Crystal  Symmetry  Case  Theory  Remark  Result
a-GaZnO (Ga:Zn = 1:1)  -  O atom (bonded to 3 Ga; 2.82 Å from the defect) at interstitial H (charge -1; as a hydroxyl; nearest metals Zn at 2.4 Å, Zn at 2.5 Å, Ga at 2.6 Å, Zn at 2.7 Å and Ga at 2.9 Å)  LAK on r²SCAN geometries  such values missed their lab check; a learned potential made the glass; metals trap two of the electrons  ¹⁷O quadrupole coupling C_Q (eQV_zz/h) 5.47 MHz
amorphous phase of Si₂N₂O  -  reaction Si-N + HCl → Si-Cl + H-N of one molecule with one Si-N bond, attack on Si bonded to 1 O and 3 N, at one 1.72 Å bond chosen for a low-energy TS, the leaving N linking 3 Si with angles of 87° and 122° to that bond  PBE0-D3(BJ) on r²SCAN+rVV10 geometries  a learned potential made the glass; the attacked bond doesn't fully break  calculated band gap E_g of the simulation cell (Γ point, product) 4.97 eV
α-quartz SiO₂(0001) surface with 9.7 geminal OH groups per nm²  -  etch step (*O)SiF3 + FNO(g) → *ONO + SiF4(g) (FNO breaking the last Si-O back bond; once the site has reacted with 1 HF), 1.44 nm² slab model  rev-vdW-DF2//r²SCAN+rVV10  not checked against measurements; a better way to the gas may need less  desorption energy of the gas-phase product 0.38 eV
short-circuited TiN(111)/Pca2_1-Hf₀.₅Zr₀.₅O₂(001)/TiN(111) heterostructure with each electrode terminated by its Ti plane  -  8 cation planes thick, ordered alloy, rock-salt TiN strained to fit the film, abrupt single-domain model, polarization counted from cubic fluorite, with W in place of all the outermost cations and 1 O added for each outermost cation at its top interface, polarized toward the top interface  r²SCAN+rVV10  not checked against measurements; sensitive to spin  out-of-plane electric field E_film (negative if opposed to the polarization P) 6.8 MV/cm
a-GaZnO (Ga:Zn = 5:1)  -  Ga atom (bonded to 4 O; to 5 O without the defect; 2.35 Å from the defect) at an O vacancy (charge 0; the missing O was bonded to 3 Ga; nearest metals Ga at 1.5 Å, Ga at 1.5 Å, Ga at 2.4 Å, Ga at 2.9 Å and Ga at 3.3 Å)  r2SCAN  not checked against measurements; a learned potential made the glass; with the core hole its sign may differ  initial-state Ga 1s core-level binding energy shift relative to the Ga average in the defect-free film 0.11 eV; initial-state Ga 1s core-level shift (CLS) from the same atom's binding energy in the pristine structure 0.25 eV
hydroxylated monoclinic HfO₂(1̄11) with terminal and bridging OH densities of 2.3 and 2.3 nm⁻² respectively  -  band of the antisymmetric Hf-O stretch of O bonded to three Hf and Mo (mixed with the Mo-O stretch of OH bonded to Hf and Mo; the 3rd highest in wavenumber of 3 such; one mode per cell) at the reacting site after the step O-MoF5* + H2O → O-MoF4(OH)* + HF (earlier: MoF6 binds at O-H and loses F as HF), A_cell = 1.3 nm²  PBEsol  other bonds also changed, which the equation doesn't show; the product may have lower forms  mean bond length ⟨r⟩ of the stretching bonds 2.269 angstrom
C-doped BP (F-43m, 6.25% of B sites substituted, 2.7×10²¹ cm⁻³)  -  neutral dopants in a periodic supercell, undoped r2SCAN lattice parameters, without SOC  r2SCAN  the same calculation in HSE06 missed its lab check; the Fermi level is uncertain  Fermi level position above the VBM 1.793 eV
SiC  #216  vacant C site at the Si-core 90° Shockley partial dislocation, Burgers vector 1/6⟨112⟩, line along ⟨110⟩, glide plane (111), core structure: glide set, with the double-period reconstruction, one defect per 12.3 Å of line  HSE06 on r²SCAN geometries  the same calculation in r2SCAN missed its lab check in Si  E_b to the dislocation (E_b > 0 attractive), E_F − E_VBM = 0.64 eV 1.30 eV; E_b to the dislocation (E_b > 0 attractive), E_F − E_VBM = 2.23 eV 2.52 eV
amorphous phase of In-Ga-Zn-O with 1:3:2 cation stoichiometry  -  Zn atom (bonded to 4 O; 3.16 Å from the defect) at an O vacancy (charge 0; the missing O was bonded to 1 In and 2 Ga; nearest metals Ga at 1.6 Å, Ga at 1.8 Å, In at 2.5 Å, Ga at 3.0 Å and Zn at 3.2 Å)  r2SCAN  not checked against measurements; a learned potential made the glass; with the core hole its sign may differ  initial-state Zn 1s core-level binding energy shift relative to the Zn average in the defect-free film 0.03 eV; initial-state Zn 1s core-level shift (CLS) from the same atom's binding energy in the pristine structure 0.13 eV
β-Si3N4(0001) with 6.0 NH2 and 6.0 NH per nm²  -  etch step (*N)2(*NH)SiCl + HF(g) → (*N)(*NH)SiClF + *NH (HF breaking the Si-N back bond (to *N)), 1.50 nm² cell  r²SCAN+rVV10  -  highest occupied level of the slab relative to the vacuum level before reaction -4.51 eV; slab LUMO energy vs. vacuum before the reaction step -0.59 eV; Δμ_z per cell (surface with adsorbed products − initial surface, z pointing out of the surface) 0.06 e Å
aqueous cleavage of the Si-Si bond of SiH(OSiH3)(SiH3)-SiH3 (a cluster model of silicon's native oxide) by HF2⁻ with NH4⁺  -  explicit solvation by 3 extra waters, 1 molar etchant in preassociated form, associative channel  ωB97M-V/C-PCM//B3LYP-D4  this method missed its lab check  product-complex free energy at 25 °C, referenced to the free reactants -94.3 kJ mol⁻¹
a single W adatom on Nb(100)  -  -  transition-state theory on r²SCAN+rVV10  this method missed its lab check on barriers; the prefactor is assumed, and may be tenfold off  k_ex per path, adatom ↔ surface atom (T = 25 °C) 5.2e-19 s⁻¹; k_ex per path, adatom ↔ surface atom (T = 100 °C) 8e-13 s⁻¹; k_ex per path, adatom ↔ surface atom (T = 250 °C) 9.2e-06 s⁻¹; k_ex per path, adatom ↔ surface atom (T = 400 °C) 0.075 s⁻¹